r²SCAN gives Hf2Ge (space group P-62m, No. 189) a shear modulus of 84.9 GPa, a Young's modulus of 212 GPa, a Poisson ratio of 0.25, a density of 12.2 g/cm³, a hydrostatic bulk modulus of 140 GPa and a universal anisotropy index of 0.19.

r²SCAN gives SrAg5Al7 (space group Imm2, No. 44) an interband ε2 (3 eV) of 16 and an interband ε2 (5 eV) of 3.5.

r²SCAN+rVV10 gives Ag2OF3 (space group P-1) a hole mass (at 16° from [01−1]) of 4.8 m_e, a hole mass (at 17° from a) of 8.5 m_e and a hole mass (at 13° from [111]) of 32 m_e.

r²SCAN+U predicts that Sr3NiScO6 (space group C2/c, No. 15) has a mean Bader basin volume (Sr) of 15.9 Å³, a mean Bader basin volume (Ni) of 7.6 Å³, a mean Bader basin volume (Sc) of 8.9 Å³ and a mean Bader basin volume (O) of 13.6 Å³.